HSE06 on r2SCAN geometries predicts that an H atom (of a hydroxyl; nearest O at 0.988 and 1.72 Å; its O has Zn at 2.07 Å (which has 5 O), Zn at 2.09 Å (5 O), In at 2.26 Å (7 O)) at interstitial H (charge +1; as a hydroxyl; nearest metals Zn at 2.2 Å, Zn at 2.4 Å, Zn at 2.7 Å, In at 2.7 Å and In at 2.9 Å) in amorphous InGaZnO4 (remark: such values missed their lab check, which had only other elements; a learned potential made the glass) has a ²H quadrupole coupling C_Q (eQV_zz/h) of 0.224 MHz and an electric field gradient asymmetry parameter of 0.03.
harmonic transition-state theory on r2SCAN+rVV10//rev-vdW-DF2 predicts that the reaction CHNH2* → CNH2* + H* on Ni-terminated δ-Ni2Si(100) (axes b < a < c) (remark: the same calculation in rev-vdW-DF2 missed its lab check on barriers) has a log10 of the forward rate coefficient in s⁻¹ at 200 °C of 6.7, a log10 of the forward rate coefficient in s⁻¹ at 300 °C of 8.0, a log10 of the forward rate coefficient in s⁻¹ at 400 °C of 9.0 and a common logarithm of the rate constant of the back reaction in s⁻¹ per site, at 300 °C and unit coverages of 9.3.
r2SCAN+rVV10 predicts that the reaction Si-H + HCl → Si-Cl + H2 of one molecule with one Si-H bond in a-SiCN:H with 39 at.% H (modeled as Si₃₆N₂₂C₂₈H₅₄) (at one 1.49 Å bond picked as typical, with the attacked Si bonded to 2 H and 2 C, and the leaving H to 1 Si, in the product) (remark: the glass is a bond-switching model) has a q_Bader(attacked Si) of 2.76 e and a Bader charge of the molecule-derived Cl of -0.77 e.
r2SCAN gives interstitial O₂ in amorphous In-Zn-O (In:Zn = 1:2) (charge 0, as a triplet O2 molecule, with O bonded to In at 2.38 Å, and O bonded to In at 2.57 Å) (remark: a learned potential made the glass) an O–O bond distance of 1.220 Å, a highest local vibrational mode frequency of the defect (harmonic, frozen host) of 1436 cm⁻¹ and a mean Bader atomic charge QB of the specified O atoms of -0.11 e.
r2SCAN+rVV10 predicts that the etch step *NH + HCl(g) → Cl (held as an anion, near the surface but with no covalent bond to it) + *NH-H (HCl splitting its H-Cl bond) on TiN(111), with a full layer of NH in the places of the next N (lateral cell area of 0.93 nm²) has a change in zero-point energy on adsorption, before reaction of 0.04 eV and a zero-point energy correction to the reaction energy, from separated reactants to product of 0.14 eV.
r2SCAN on HSE06 geometries gives Cd on Si's site in diamond cubic Si (Fd-3m) (charge -1, spin 1/2, about Cs symmetry, nucleus: Si with 4 Si at 2.35 to 2.36 Å, 3.72 Å from the atom with the most spin) (remark: sensitive to the k-mesh; the isotropic part lacks core polarization) an isotropic ²⁹Si hyperfine parameter A_iso of -21.2 MHz and an anisotropic ²⁹Si hyperfine constant b (A∥ = a + 2b) of -4.34 MHz.
ωB97M-V with measured sublimation enthalpies and rev-vdW-DF2's formation energy of the solid gives the reaction Ir(acac)(CO)2(g) + [Al(N(CH3)2)3]2(g) → IrAl(s) + Al(N(CH3)2)2(acac)(g) + 2 HN(CH3)2(g) + 2 CH3NCH2(g) + 2 CO(g) (acac: acetylacetonate) (remark: this method missed its lab check) a reaction enthalpy at 298 K of 2.20 eV.
r2SCAN ΔSCF predicts that Si on C's site next to interstitial H in C (Fd-3m) (charge +1, atom: Si with 4 C at 1.72 to 1.74 Å, part of the defect) (remark: such values missed their lab check; the frozen core may make Si's shifts 10 to 20% too large) has a Si 2p binding energy minus that of silicon substituting for carbon in charge state 0 of 0.94 eV, an initial-state component of the Si 2p XPS chemical shift, referenced to silicon substituting for carbon in the 0 charge state of 0.95 eV and a core-hole screening contribution to the Si 2p binding-energy shift with respect to substitutional Si_C with charge 0 of -0.01 eV.
ωB97M-V//PBE0-D3(BJ) gives gaseous MoOBr a multiplicity of the lowest-energy spin state of 4.
ωB97M-V//PBE0-D3(BJ) predicts that the gas-phase reaction Mg(OEt)2 → MgH(OEt) + MeCHO (remark: not checked against measurements; the saddle lies below the separated products) has a Δ‡H at 298 K (one step) of 128.6 kJ mol⁻¹, a ΔG‡ (298 K, 1 bar), one step of 129 kJ mol⁻¹, a ΔG‡ (500 K, 1 bar), one step of 127 kJ mol⁻¹ and a ΔG‡ (700 K, 1 bar), one step of 126 kJ mol⁻¹.
ωB97M-V/SMD//B3LYP-D4 predicts that the aqueous cleavage of the Si-Si bond of SiH2(SiH3)-SiH3 (a cluster model of silicon) by OH⁻ with N(CH3)4⁺ (3 further explicit waters, etchant at 1 mol/L, its parts already together, associative path) (remark: this method missed its lab check; in ωB97M-V/SMD it lies below a neighboring minimum, so is no barrier from that side) has a ΔG(TS3, H transfer) vs. separated reactants at 25 °C of 26.0 kJ mol⁻¹.
transition-state theory with Eckart tunneling on r2SCAN-D4//ωB97X-D3(BJ) gives the gas-phase oxidative addition of SiH₂Cl₂ to Co(CH₂CHCH₂)(CO)₂ to form Co(CH₂CHCH₂)(SiH₂Cl)Cl(CO)₂ (remark: the same calculation in ωB97M-V missed its lab check on rates; may be far slower at low pressure) a log₁₀[k∞(100 °C)/(cm³ molec⁻¹ s⁻¹)] of -21.3, a log₁₀[k∞(200 °C)/(cm³ molec⁻¹ s⁻¹)] of -20.2, a log₁₀[k∞(300 °C)/(cm³ molec⁻¹ s⁻¹)] of -19.4 and a log₁₀[k∞(400 °C)/(cm³ molec⁻¹ s⁻¹)] of -18.8.